HSE06 on r²SCAN geometries run on a-InGaZnO₄ obtained at a quenching rate of 3 K ps⁻¹, Ga atom (bonded to 4 O; to 5 O without the defect; 3.88 Å from the defect) at an O vacancy holding two H (charge +2; as one H on metal and a hydroxyl; the missing O was bonded to 2 In and 1 Ga; nearest metals Ga at 1.9 Å, In at 2.0 Å, In at 2.3 Å, Ga at 3.3 Å and Zn at 3.6 Å) (remark: such values missed their lab check; a learned potential made the glass) finished: C_Q(⁷¹Ga) = 18.1 MHz